When the cubic SrHg(111)/trigonal Hf₂N₂S(0001) interface is calculated with r²SCAN+rVV10 (remark: this method failed a lab check: work of separation), the work of separation is 1.01 J/m².
When the rhombohedral Ti₈C₅(011̄5)/tetragonal WSi₂(101) interface is calculated with r²SCAN+rVV10, the work of separation is 2.94 J/m², the shortest distance across is 1.88 Å and the contact potential is -1.31 eV.